{"compound": "Cu (111), bare", "system": "H2O adsorbed on a full inhibitor layer of ethanethiol (bound by EtSH → C2H5S* + ½ H2; 6.1 per nm²), 1.48 nm² cell", "method": "r2SCAN+rVV10", "shortest H–C distance between the molecule and the surface (H in the molecule, C in the surface) [angstrom]": 2.59, "adsorbate net charge from Bader analysis [e]": -0.01}